Calculated properties

* AuCuSn2 (P-3m1), +1.6% biaxial strain in the (0001) plane: PBE strain perpendicular to the (0001) plane -0.950 %
* 2H-InAs, (0001) biaxial strain, ε = -1%: PBEsol strain perpendicular to the (0001) plane 0.574 %
* ZnSiAsSb (R3m, rhombohedral), (0001) biaxial strain, ε = -1%: PBE strain perpendicular to the (0001) plane 0.609 %
* HfZrTi2S8 (P3m1), +4.5% biaxial strain in the (0001) plane: PBE+D3(BJ) strain perpendicular to the (0001) plane -1.991 %
* Nb$_{2}$LiNaO$_{6}$ (R3, rhombohedral), (0001) biaxial strain, ε = +1.2%: PBEsol strain perpendicular to the (0001) plane -0.683 %
* Ti$_{2}$Zr$_{2}$HfN$_{5}$ (R3m, rhombohedral), (0001) biaxial strain, ε = -0.75%: PBEsol strain perpendicular to the (0001) plane 0.591 %
* Ni$_{13}$Y$_{3}$B$_{2}$ (P6/mmm, hexagonal), (0001) biaxial strain, ε = +0.5%: PBEsol strain perpendicular to the (0001) plane -0.347 %
* β-Si$_{3}$N$_{4}$, (0001) biaxial strain, ε = +0.5%: PBEsol strain perpendicular to the (0001) plane -0.205 %
* Be$_{2}$RbBO$_{3}$F$_{2}$ (R32, rhombohedral), (0001) biaxial strain, ε = -3.6%: PBEsol strain perpendicular to the (0001) plane 4.545 %
* ordered Mg$_{0.25}$Zn$_{0.75}$S (P3m1, trigonal), (0001) biaxial strain, ε = -1.5%: PBEsol strain perpendicular to the (0001) plane 1.021 %
* GePbCSn (P3m1), +1.5% biaxial strain in the (0001) plane: PBEsol strain perpendicular to the (0001) plane -0.735 %
* WPtS4 (P-6m2), +1% biaxial strain in the (0001) plane: PBE+D3(BJ) strain perpendicular to the (0001) plane -0.686 %
* ZnAu$_{4}$ (R$\bar{3}$m, rhombohedral), (0001) biaxial strain, ε = -2.4%: PBE strain perpendicular to the (0001) plane 2.667 %
* ordered Hf$_{0.5}$Zr$_{0.5}$N (R$\bar{3}$m, rhombohedral), (0001) biaxial strain, ε = -1.5%: PBEsol strain perpendicular to the (0001) plane 1.317 %
* FeAuOS (R3m, rhombohedral), (0001) biaxial strain, ε = +2.4%: rev-vdW-DF2 strain perpendicular to the (0001) plane -2.445 %
* hexagonal-diamond Ge (P6$_{3}$/mmc, hexagonal), (0001) biaxial strain, ε = -2%: PBE strain perpendicular to the (0001) plane 0.628 %